{"compound": "hexagonal K₃P (potassium phosphide)", "space_group": "P6₃/mmc", "system": "+1.2% biaxial strain in the (0001) plane", "method": "vdW-DF-cx", "energy difference ΔE with respect to the unstrained lattice [meV per atom]": 1.219, "mean in-plane stress σ∥ (positive = tensile) [GPa]": 0.455}
{"compound": "trigonal AlSiCN", "space_group": "P3m1", "system": "+2.4% biaxial strain in the (0001) plane", "method": "LDA", "energy difference ΔE with respect to the unstrained lattice [meV per atom]": 19.05, "mean in-plane stress σ∥ (positive = tensile) [GPa]": 11.95}